First-principles data

adsorbate-free Cu(111) against model SiOCH (methylated a-SiO₂, 2.8 Si-bound CH₃ and 1.4 OH per square nanometre), initial uptake of trimethylaluminium with no inhibitor, under 10 Pa of precursor by transition-state theory on r2SCAN+rVV10 (no better than guessing on published processes) (remark: this method missed its lab check on sticking probabilities; first steps on ideal surfaces, not a film's selectivity; one patch of a glass that a learned potential made; the limits are for a further step that takes 1 s or no time; the slab may have a lower form; this approach missed its lab check on selectivity; uptake on Cu(111) may be too high) → lower bound on the base-10 logarithm of the uptake rate on Cu(111) relative to SiOCH at 150 °C -2.6, lower bound on the base-10 logarithm of the uptake rate on Cu(111) relative to SiOCH at 250 °C -2.9, lower bound on the base-10 logarithm of the uptake rate on Cu(111) relative to SiOCH at 350 °C -2.7, upper limit of log10(R_Cu(111)/R_SiOCH) for uptake at 150 °C 0.0, upper limit of log10(R_Cu(111)/R_SiOCH) for uptake at 250 °C 0.1, upper limit of log10(R_Cu(111)/R_SiOCH) for uptake at 350 °C 0.5
vacuum-separated HfO₂ (100) slab containing 6 cation planes and constructed from the antipolar orthorhombic structure (space group Pbca), hkl in the 10.0 × 5.2 × 5.0 Å cell setting, 2×1 surface supercell, pristine surfaces by PBEsol on r2SCAN+rVV10 geometries (remark: not checked against measurements) → specific surface energy (mean of both faces) 1.82 J m-2, ΔE_tot w.r.t. the bulk P21/c phase 539.7 meV per cation, polymorph energy of the bulk from which the slab was cut, measured from the monoclinic (P21/c) bulk 42.3 meV per cation, unsigned vacuum potential jump ΔV_vac between opposite faces 0.00 eV
bare W(110), C atom (in C2H5Al; bonded to 3 H and C) of reacted AlEt3 (split into C2H5Al (on W) and 2 × C2H5 (on W)), coverage 0.88 per nm² by r2SCAN+rVV10 (remark: other products may be lower) → bond distance R(C–H) 1.09 Å, r(C-C) 1.53 Å, z − z(top heavy atom of the adsorbate-free surface) 4.6 Å
α-cristobalite SiO₂(101) surface with 4.9 single silanols/nm², etch step (*O)3SiH + HF(g) + H2O(g) → (*O)2SiHF + *OH + H2O(g) (HF breaking the Si-O back bond, with H2O as the proton's relay), A_cell = 1.63 nm² by HSE06-D3(BJ)//r2SCAN+rVV10 (remark: not checked against measurements; a better way to the gas may need less) → desorption energy E_des of the volatile product 0.49 eV
anatase cell of 8 TiO₂ units with 2 Sc and 1 Mo occupying Ti positions, minimum-energy configuration among those examined, no residual stress, sp. gr. Cm by r2SCAN+rVV10 (remark: not checked against measurements) → average Ti–ligand bond length 1.947 Å, ECoN(Ti) 5.8, average Sc–ligand bond length 2.066 Å, ECoN(Sc) 5.9, average Mo–ligand bond length 1.896 Å, ECoN(Mo) 5.8
a-TiO₂ slab with 4.1 surface OH per nm², reaction [C6H5N]H* + Ti(NMe2)4 → [C6H5N]Ti(NMe2)3* + HNMe2 (Ti(NMe2)4 = tetrakis(dimethylamido)titanium) at a full inhibitor layer of aniline (bound by aniline + OH* → C6H6N* + H2O; 2.7 per nm²), lateral cell area 1.46 nm², under 10 Pa of gas by transition-state theory on HSE06-D3(BJ)//r2SCAN+rVV10 (remark: not checked against measurements; one patch of a glass that a learned potential made; with estimated vibrations) → log10 of net reaction events per site per second at 150 °C, disregarding competing reactions -7.7, log10 of net reaction events per site per second at 250 °C, disregarding competing reactions -7.4, log10 of net reaction events per site per second at 350 °C, disregarding competing reactions -7.3
gas-phase reaction HfCpCl3 + HOSiH2OSiH2OH → Hf(OSiH2OSiH2OH)CpCl2 + HCl, second reactant: a molecular model of a pair of neighbouring silanols; surface modeled: silica by ωB97M-V//ωB97X-D3(BJ) (remark: not checked against measurements; the saddle lies below the separated products; a proton relay through the neighboring OH wasn't searched, and can be far lower; another of the model's groups binds in the highest saddle, which may lie too low) → enthalpy of activation at 298 K (singlet pathway, from separated reactants) -41.6 kJ mol⁻¹
gaseous Ga(NEtMe)2, name: bis(ethylmethylamido)gallium by r2SCAN-D4//ωB97X-D3(BJ) (remark: not checked against measurements) → VIE 6.74 eV, adiabatic IE 5.89 eV, EA_v 0.92 eV, adiabatic electron affinity 1.58 eV, vertical detachment energy (VDE) of the anion 1.79 eV
YAG (Y₃Al₅O₁₂), C-for-Y substitution, best-case growth conditions for incorporation, μ_C = 0 eV and μ_Y = -6.61 eV with the elemental standard states as zero by r2SCAN with HSE06 band edges (remark: not checked against measurements) → formation energy at the VBM for charge state +1 2.34 eV, formation energy at the VBM for charge state 0 5.69 eV, formation energy at the VBM for charge state -1 9.80 eV, formation energy at the VBM for charge state -2 14.68 eV, defect formation energy at mid-gap 5.47 eV
a-Al₂O₃ slab with 7.2 surface OH per nm², inhibitor layer of trimethoxy(phenyl)silane (bound by SiPh(OMe)3 + H* → SiC8H11O2* + CH4O), in-plane cell area 1.11 nm² by optB88-vdW//r2SCAN+rVV10 (remark: r2SCAN+rVV10 missed its lab check on layers' densities and losses; one patch of a glass that a learned potential made; sensitive to the site; the full layer is bonded otherwise than a lone molecule; the slab has a lower form) → θ_sat, until sites run out or further molecules gain over 1.2 eV less than the first 2.7 molecules per nm²
reaction CHCC* + O* → CCC* + OH* on the Mo(111) surface by harmonic transition-state theory on rev-vdW-DF2 (remark: this method missed its lab check on barriers) → common logarithm of the rate constant of the forward reaction in s⁻¹ per site, at 200 °C and unit coverages -2.8, common logarithm of the rate constant of the forward reaction in s⁻¹ per site, at 300 °C and unit coverages 0.0, common logarithm of the rate constant of the forward reaction in s⁻¹ per site, at 400 °C and unit coverages 2.0, log₁₀(k_−1/s⁻¹), reverse step, per site with θ = 1 for each reacting adsorbate, T = 300 °C 10.3
3C-SiC, interstitial Zn, using elemental reference phases for the atomic chemical potentials by rev-vdW-DF2 with HSE06 band edges (remark: a lower state may be missing; not checked against measurements) → defect formation energy at mid-gap 5.61 eV, ground-state defect charge for E_F − E_V = E_g/2 2 e